{"compound": "InGeP", "space_group": "P63mc", "system": "-1.5% biaxial strain in the (11-20) plane", "method": "DFT (PBEsol)", "ε_zz (z normal to the (11-20) plane) [%]": 1.768}
{"compound": "CdNa2STe", "space_group": "P3m1", "method": "PBEsol+D3", "electron band mass [m₀]": 0.13}